{"formula": "trigonal W2C", "sg": "P-31m, no. 162", "case": "vacancy-assisted Ga migration, occupying the W lattice site, associated with a missing W atom", "xc": "r2SCAN meta-GGA", "Bader charge of Ga (in the lowest state) [e]": 0.48, "magnetic moment of Ga (in the lowest state) [μB]": 0, "relaxation volume (in the lowest state) [Å³]": -1.9, "shortest Ga-C distance (in the lowest state) [Å]": 1.99, "shortest Ga-W distance (in the lowest state) [Å]": 2.54}
{"formula": "C diffusion in Ir (bulk)", "xc": "RPBE+D4", "remark": "the same calculation in r2SCAN missed its lab check", "energy of the substitutional C above the most stable state of C there [eV]": 1.45, "energy of the interstitial C above the most stable state of C there [eV]": 0.00}
{"formula": "clean (0001) facet of α-phase Al2O3", "case": "ordered monolayer of the phosphonic acid C7H9O3P (R-PO(OH)2 → RPO3H* + H*, R = benzyl, H* on a surface anion), molecules packed at 3.41 per nm², 2 to a cell", "xc": "rev-vdW-DF2", "remark": "this kind of calculation missed its lab check; such changes were mostly too negative; protons moved, so the layer isn't quite the equation's product; includes a rearrangement of the surface", "change in work function on coating (the step in the vacuum level, with no band bending) [eV]": -0.26}
{"formula": "2H-MoSe2", "case": "substitutional Ba impurity at the Mo site", "xc": "r²SCAN+rVV10", "remark": "this charge state isn't settled", "Bader charge of the Ba atom (defect charge 0) [e]": 1.15, "Bader charge of the Ba atom (defect charge -1) [e]": 1.12, "Bader charge of the Ba atom (defect charge -2) [e]": 1.09, "Bader charge of the Ba atom (defect charge -3) [e]": 1.07}